In7GaP8 (space group F-43m) / r2SCAN+rVV10 / shear modulus: 36 GPa / Young's modulus: 92 GPa
BaAgP(0001)/Li₂O(111) junction / r2SCAN+rVV10 with HSE06 band edges / valence offset (film less substrate): 3.45 eV / conduction offset (film less substrate): -2.48 eV
InOCl/HfNCl van der Waals heterostructure / HSE06 with r2SCAN's spin-orbit shift / theoretical lower sheet's gap: 3.37 eV / theoretical upper sheet's gap: 4.25 eV
VB₂(101̄1)/hexagonal Si₃N₄(101̄0) stack / r2SCAN+rVV10 (remark: this method failed a lab check: work of separation) / work of separation: 2.96 J/m²
LaTe(100)/PbF₂(110) interface / r2SCAN+rVV10 with HSE06 band edges (remark: this method failed a lab check: a barrier's change between two metals on one substrate) / electron barrier: 1.54 eV / hole barrier: 3.88 eV
RbPrSe₂(101̄4)/Ca₂Si(100) stack / r2SCAN+rVV10 / work of separation: 0.917 J/m² / shortest distance across: 2.76 Å / interface dipole: 0.293 eV
SrTi0.25Ge0.75O3/KTaO3 on AgNbO3(001) / a dielectric-dependent hybrid + SOC (remark: this method failed a lab check: barrier for electrons) / electron barrier from the first layer into the second: -0.598 eV
Al(110)/BaH₂(001) stack, lattice match 3 / r2SCAN+rVV10 (remark: this method failed a lab check: work of separation) / work of separation: 0.758 J/m²
cubic La(111)/Tm(0001) stack / r2SCAN+rVV10 / work of separation: 2.07 J/m² / shortest distance across: 3.23 Å / contact potential: -0.0548 eV
Fm-3m Al(100) on R32 Ni3S2(10-11) / r2SCAN+rVV10 / work of separation: 1.97 J/m² / shortest distance across: 2.42 Å / contact potential: -0.344 eV
F-43m BeS(110) on I4/mcm BaTe2(100), fit 2 / r2SCAN+rVV10 with HSE06 band edges / valence offset (film less substrate): -2.98 eV / conduction offset (film less substrate): 0.0213 eV
Pt(110)/rhombohedral BaTiO₃(112̄0) interface / r2SCAN+rVV10 with HSE06 band edges (remark: this method failed a lab check: a barrier's change between two metals on one substrate) / electron barrier: 1.03 eV / hole barrier: 2.63 eV
Ir3Ag on amorphous Al2O3 / DFT (r2SCAN) (remark: a learned potential made the glass) / work function of the parted electrode: 4.33 eV / unrelaxed work of separation: 1.09 J/m²
WSeS/WSe₂ van der Waals heterostructure / HSE06 with r2SCAN's spin-orbit shift / theoretical lower sheet's gap: 1.72 eV / theoretical upper sheet's gap: 1.90 eV
Pm-3m Ni3Si(110) on Fd-3m ZnGa2O4(110) / r2SCAN+rVV10 with HSE06 band edges (remark: this method failed a lab check: a barrier's change between two metals on one substrate) / electron barrier: 0.969 eV / hole barrier: 3.45 eV
FeB-type zirconium monogermanide / DFT (r2SCAN) / formation energy: -0.9 eV/atom